Calculated properties

Q: What does transition-state theory on optB88-vdW//r²SCAN+rVV10 (no better than guessing on published processes) give for the initial uptake of tetrakis(dimethylamido)hafnium after the inhibitor hexamethyldisilazane (100 Pa; a full layer wherever it stays) on W(110) (bare) against a-Si₃N₄ terminated by NH₂ at 4.3 per nm² and NH at 4.3 per nm² (precursor at 10 Pa) (remark: r2SCAN+rVV10 missed its lab check on sticking probabilities; first steps on ideal surfaces, not a film's selectivity; one patch of a glass that a learned potential made; the slab has a lower form; this approach missed its lab check on selectivity)?
A: The log10 of the uptake rate on W(110) over that on Si3N4 (150 °C) is -8.8, the log10 of the uptake rate on W(110) over that on Si3N4 (250 °C) is -7.5 and the log10 of the uptake rate on W(110) over that on Si3N4 (350 °C) is -6.3.